formula, space group, case, theory, remark, result
Sr2SiO4, P21/m, -, GGA-PBEsol, without LO-TO splitting, top zone-centre optical mode 898 cm⁻¹
Nb8Sn, I4/mmm, "(1 0 0) slab, slab thickness = 9.8 Å", MS-B86bl, -, D(E) averaged from about 0.2 eV below to about 0.2 eV above EF 1.183 states/eV per atom
KCuCl2, -, "(11-20) film, about 10 Å thick (on the ordered crystal's own axes), with Na for the outermost K", r²SCAN, -, ionization potential 5.75 eV
Mg6ZnGa, C2/m, -, r2SCAN+SOC, -, D(E) averaged from about 0.4 eV below to about 0.4 eV above EF 0.361 states/eV per atom
CaSn2O4, Imma, -, r²SCAN, -, length of lattice vector a 6.242 Å; b lattice parameter 7.549 Å; unit-cell edge length c 9.139 Å
Ag3VSe4, P-43m, "neutral Se vacancy, 32 atoms per supercell", r²SCAN, -, calculated largest energy gap near the Fermi level 0.827 eV; calculated HOMO-LUMO energy gap ΔEHL 0.827 eV
Cd4Zn3SeTe6, R3m, "neutral Cd vacancy (site 1 of 4), 42-atom simulation cell, with respect to the elemental phases", GGA-PBEsol, -, formation enthalpy 2.12 eV
MgVO2, C2/m, "Y atom occupying a Mg lattice site, 1 out of 8", vdW-DF-C09, doubtful: it includes the strain energy of another functional's geometry, substitutional energy 0.58 eV
Au2Al, Fm-3m, "(1 1 0) slab, slab thickness = 4.2 Å", HSE03, doubtful: it includes the strain energy of another functional's geometry, specific surface energy 0.80 J/m^2
Ge7Si5C4, P1, "P substituting for C (site 1 of 4), 1 in 8", v2-sregTM, -, D(E) averaged from about 0.4 eV below to about 0.4 eV above EF 0.163 states/eV per atom
LiH3Si2O6, Fdd2, -, HSE, -, calculated energy band gap 7.21 eV
Hf5N4, I4/m, "(100) surface, 14.2 Å film", r²SCAN, -, mean nearest-neighbour (NN) spacing 2.169 Å; slab thickness between the outermost nuclei 13.43 Å; shortest interatomic distance 2.079 Å